{"formula": "IrRh5Ti2", "sg": "Amm2", "case": "iridium-193 Mössbauer spectra", "xc": "r2SCAN meta-GGA", "isomer shift against Ir metal (Ir) [mm/s]": 1.13}
{"formula": "Al4IrSr", "sg": "Pmma", "case": "iridium-193 Mössbauer spectra", "xc": "r2SCAN meta-GGA", "isomer shift against Ir metal (Ir) [mm/s]": 0.80}
{"formula": "IrNi5Ti6", "sg": "C2/m", "case": "iridium-193 Mössbauer spectra", "xc": "r2SCAN meta-GGA", "isomer shift against Ir metal (Ir) [mm/s]": 2.22}
{"formula": "Ga4Ir2Sc3", "sg": "C2/m", "case": "iridium-193 Mössbauer spectra", "xc": "r2SCAN meta-GGA", "isomer shift against Ir metal (Ir) [mm/s]": 0.57}
{"formula": "IrNi4Sn", "sg": "C2/m", "case": "iridium-193 Mössbauer spectra", "xc": "r2SCAN meta-GGA", "isomer shift against Ir metal (Ir) [mm/s]": 0.26}
{"formula": "AlHfIrMg", "sg": "F-43m", "case": "iridium-193 Mössbauer spectra", "xc": "r2SCAN meta-GGA", "isomer shift against Ir metal (Ir) [mm/s]": 0.88, "quadrupole splitting (Ir) [mm/s]": 0.00}
{"formula": "CoIrNbRh", "sg": "Pmmm", "case": "iridium-193 Mössbauer spectra", "xc": "r2SCAN meta-GGA", "isomer shift against Ir metal (Ir) [mm/s]": 1.14}
{"formula": "LaIrPtGe2", "sg": "P4/nmm", "case": "193Ir Mössbauer spectrum", "xc": "r2SCAN meta-GGA", "isomer shift against Ir metal (Ir) [mm/s]": -0.58}
{"formula": "IrRu2Zr3", "sg": "P4/mmm", "case": "iridium-193 Mössbauer spectra", "xc": "r2SCAN meta-GGA", "isomer shift against Ir metal (Ir) [mm/s]": 1.65}
{"formula": "Mg2IrSi", "sg": "P63/mmc", "case": "193Ir Mössbauer spectrum", "xc": "r2SCAN meta-GGA", "isomer shift against Ir metal (Ir) [mm/s]": 0.73}
{"formula": "AgGa4IrY2", "sg": "Amm2", "case": "iridium-193 Mössbauer spectra", "xc": "r2SCAN meta-GGA", "isomer shift against Ir metal (Ir) [mm/s]": -0.06}
{"formula": "AgGa4Ir", "sg": "Cmmm", "case": "iridium-193 Mössbauer spectra", "xc": "r2SCAN meta-GGA", "isomer shift against Ir metal (Ir) [mm/s]": -0.43}
{"formula": "CaInIrZn", "sg": "C2/m", "case": "iridium-193 Mössbauer spectra", "xc": "r2SCAN meta-GGA", "isomer shift against Ir metal (Ir) [mm/s]": 0.57}
{"formula": "IrRuSi2Yb", "sg": "I-4m2", "case": "iridium-193 Mössbauer spectra", "xc": "r2SCAN meta-GGA", "isomer shift against Ir metal (Ir) [mm/s]": 0.15}
{"formula": "Ir2LaP2", "sg": "I4/mmm", "case": "iridium-193 Mössbauer spectra", "xc": "r2SCAN meta-GGA", "isomer shift against Ir metal (Ir) [mm/s]": 0.73}
{"formula": "SrIrO3", "sg": "C2/c", "case": "193Ir Mössbauer spectrum", "xc": "r2SCAN meta-GGA", "isomer shift against Ir metal (Ir) [mm/s]": -0.80}
{"formula": "FeRh2Ir2", "sg": "Immm", "case": "193Ir Mössbauer spectrum", "xc": "r2SCAN meta-GGA", "isomer shift against Ir metal (Ir) [mm/s]": 0.63}
{"formula": "AuIr3La8Te4", "sg": "R-3m", "case": "iridium-193 Mössbauer spectra", "xc": "r2SCAN+rVV10", "isomer shift against Ir metal (Ir) [mm/s]": 3.64}
{"formula": "IrLa4Ru", "sg": "Cmmm", "case": "iridium-193 Mössbauer spectra", "xc": "r2SCAN meta-GGA", "isomer shift against Ir metal (Ir) [mm/s]": 3.62}
{"formula": "AlBa2Ir", "sg": "R3m", "case": "iridium-193 Mössbauer spectra", "xc": "r2SCAN+rVV10", "isomer shift against Ir metal (Ir) [mm/s]": 1.58}
{"formula": "IrMgScZr", "sg": "F-43m", "case": "iridium-193 Mössbauer spectra", "xc": "r2SCAN meta-GGA", "isomer shift against Ir metal (Ir) [mm/s]": 1.48, "quadrupole splitting (Ir) [mm/s]": 0.00}
{"formula": "Y4RuIr", "sg": "C2/c", "case": "193Ir Mössbauer spectrum", "xc": "r2SCAN meta-GGA", "isomer shift against Ir metal (Ir) [mm/s]": 2.50}
{"formula": "BaGe2IrPd", "sg": "I-4m2", "case": "iridium-193 Mössbauer spectra", "xc": "r2SCAN meta-GGA", "isomer shift against Ir metal (Ir) [mm/s]": -0.20}
{"formula": "IrNSnSr2", "sg": "P4/mmm", "case": "iridium-193 Mössbauer spectra", "xc": "r2SCAN meta-GGA", "isomer shift against Ir metal (Ir) [mm/s]": 1.46}